Computed values

DFT (r2SCAN) run on LaYSc4 in Cmcm finished: electronic density of states at the Fermi level N(EF) = 1.26 per eV per atom
DFT (r2SCAN) run on La5RhAu2N in Cmc21 finished: electronic density of states at the Fermi level N(EF) = 0.61 per eV per atom
r2SCAN+U run on RbNi2F6 in Fd-3m finished: electronic density of states at the Fermi level N(EF) = 0.16 per eV per atom
DFT (r2SCAN) run on Sr2RuIrSi2 in P-4m2 finished: electronic density of states at the Fermi level N(EF) = 0.41 per eV per atom
DFT (r2SCAN) run on V13Fe2 in P-1 finished: electronic density of states at the Fermi level N(EF) = 0.97 per eV per atom
DFT (r2SCAN) run on SrPd4In2Ga in R-3m finished: electronic density of states at the Fermi level N(EF) = 0.43 per eV per atom
DFT (r2SCAN) run on La2CoAuN in P4/mmm finished: electronic density of states at the Fermi level N(EF) = 0.54 per eV per atom
r2SCAN+rVV10 run on TlBa3I2 in Immm finished: electronic density of states at the Fermi level N(EF) = 0.55 per eV per atom
DFT (r2SCAN) run on La2MnRh3Ge4 in P-4m2 finished: electronic density of states at the Fermi level N(EF) = 0.60 per eV per atom
DFT (r2SCAN) run on Rh5BeGa4 in P4/mmm finished: electronic density of states at the Fermi level N(EF) = 0.20 per eV per atom
DFT (r2SCAN) run on Y5Cu4Zn in P4/mmm finished: electronic density of states at the Fermi level N(EF) = 0.56 per eV per atom
DFT (r2SCAN) run on BaRh6SiSb3 in P-6m2 finished: electronic density of states at the Fermi level N(EF) = 0.36 per eV per atom
DFT (r2SCAN) run on NiRhAs in Pnma finished: electronic density of states at the Fermi level N(EF) = 0.26 per eV per atom
DFT (r2SCAN) run on Sr6Zn2N in P2_1/c finished: electronic density of states at the Fermi level N(EF) = 0.33 per eV per atom
r2SCAN+rVV10 run on Ba2ScAg3Bi4 in P-4m2 finished: electronic density of states at the Fermi level N(EF) = 0.42 per eV per atom
DFT (r2SCAN) run on NiPdGaAl in F-43m finished: electronic density of states at the Fermi level N(EF) = 0.36 per eV per atom
DFT (r2SCAN) run on FeCoIrZn in F-43m finished: electronic density of states at the Fermi level N(EF) = 0.59 per eV per atom
DFT (r2SCAN) run on LaPd6Si6 in Ibam finished: electronic density of states at the Fermi level N(EF) = 0.25 per eV per atom
r2SCAN+rVV10 run on CsScCl3 in P63/mmc finished: electronic density of states at the Fermi level N(EF) = 0.34 per eV per atom
r2SCAN+U run on Sr3CaMn2FeO10 in I4mm finished: electronic density of states at the Fermi level N(EF) = 0.093 per eV per atom
DFT (r2SCAN) run on CaPt3AuB in P6/mmm finished: electronic density of states at the Fermi level N(EF) = 0.25 per eV per atom
DFT (r2SCAN) run on YMg3Pd2 in P6/mmm finished: electronic density of states at the Fermi level N(EF) = 0.51 per eV per atom
DFT (r2SCAN) run on Y8GeP3S4 in R-3m finished: electronic density of states at the Fermi level N(EF) = 0.29 per eV per atom
DFT (r2SCAN) run on Sr2Ru2GeSi in P4mm finished: electronic density of states at the Fermi level N(EF) = 0.26 per eV per atom